Calculated properties

1. Fe1 Ga7 N1 in I4mm: PBEsol density 6.666 g/cm³, mean distance to the nearest neighbour 2.252 Å, lattice constant a 6.772 Å, lattice constant c 6.061 Å, mean distance from Fe to its nearest neighbour 1.870 Å, mean distance from Ga to its nearest neighbour 2.362 Å
2. Cl1 Co1 H1 O1 in P6$_{3}$mc: HSE06 theoretical widest gap near the Fermi level 4.418 eV, theoretical gap between filled and empty levels 4.418 eV, largest spin moment on one atom 2.700 μB
3. magnesium monoxide in Ibam, P dopant on an O site ($\mathrm{P_{O}}$) (site 2 of 3), 1/24 substitution: LDA theoretical widest gap near the Fermi level 1.390 eV, theoretical gap between filled and empty levels 0.275 eV [experiment: undoped MgO (magnesia, Fm-3m): band gap 7.8 eV]
4. Al1 In2 P3 in P3m1: HSE06 theoretical widest gap near the Fermi level 1.980 eV, theoretical gap between filled and empty levels 1.980 eV
5. Ga1 In3 Se3 Te1 in Pmn2$_{1}$, neutral native Ga interstitial ($\mathrm{Ga_{i}}$), 32-atom cell, chemical potentials of the pure elements: LDA (remark: doubtful: it includes the strain energy of another functional's geometry) defect formation energy 0.7 eV
6. Br1 Cl4 Cs2 Ge1 I1 in I4mm: LDA mean electron mass 0.45 electron masses
7. Ag2 Ra1 Se4 Si1 (0 0 1) in I222, 12.5 Å thick film: PBEsol electron affinity 3.8 eV
8. cadmium(II) selenide in Fm$\bar{3}$m, Cr dopant on a Cd site ($\mathrm{Cr_{Cd}}$), 1/27 substitution: r2SCAN substitution energy -0.2 eV
9. Co2 Ni1, (001) slab, slab thickness ca. 10 Å, Miller indices {100} in the underlying cubic lattice, Ru substitution at the outermost Co positions: HSE06 (remark: doubtful) work function 4.7 eV
10. O4 Pb1 Zr1 in I4$_{1}$/a: PBEsol volume 12 Å³ per atom
11. As1 I1 Ra2 in R$\bar{3}$m: HSE06 theoretical widest gap near the Fermi level 1.945 eV, theoretical gap between filled and empty levels 1.945 eV
12. In2Te in Cmcm, (100) surface, 4.3 Å film: HSE12s theoretical band gap 0.0 eV
13. Ag3 Pt1 in I4/mmm: MACE-MPA-0 (machine-learned potential) elastic constant C44 53.53 GPa, Poisson's ratio (Hill average) 0.350, longitudinal speed of sound in a polycrystal 3.580 km/s, transverse speed of sound in a polycrystal 1.721 km/s, elastic Debye temperature 223.0 K
14. Ba1 O4 Sr1 Zn2 in Amm2: MS1 (remark: doubtful: the cell and its end members may not have kept one structure) energy of mixing from BaZnO2 and SrZnO2 in the Cmcm structure 8.128 meV/atom
15. delta-AuSn in P6$_{3}$/mmc, Ge dopant on an Au site ($\mathrm{Ge_{Au}}$), 1/16 substitution: BEEF-vdW density of states within about 0.4 eV of the Fermi level 0.373 states/eV per atom
16. Au2 Ga1 La1 Si1 in P4/nmm: PBEsol+D3(BJ) density of states within about 0.2 eV of the Fermi level 0.364 states/eV per atom